DFT results

monoclinic Ag2SnSe3 (space group Cm), Pb_Sn, 1 in 6 | HISS | theoretical maximum bandgap in the neighbourhood of the Fermi energy: 1.002 eV | theoretical electronic gap between occupied and empty levels: 1.002 eV [observed: undoped Ag2SnSe3 (phase not stated): band gap = 0.81 eV (293 K, photoelectric gap, photoconductivity)]
Mg2YCu2Ge2 (space group R-3m) | PBEsol | DOS within ~0.2 eV of E_F: 0.219 states/eV per atom | Hill-averaged shear modulus G_H: 56.66 GPa | aggregate Young's modulus Y (VRH): 137.0 GPa | single-crystal elastic constant C11: 186.3 GPa | single-crystal elastic constant C12: 58.24 GPa | single-crystal elastic constant C13: 34.61 GPa
rhombohedral Al4C3, Te_Al (site 1 of 2), 1 in 16 | LDA | theoretical electronic gap between occupied and empty levels: 0.000 eV
orthorhombic BaSrSi (100) (space group Pnma), 16.8 Å film | HSE06 | ⟨d_NN⟩: 3.268 Å | slab thickness between the outermost nuclei: 16.17 Å | minimum atomic pair distance r_min: 3.125 Å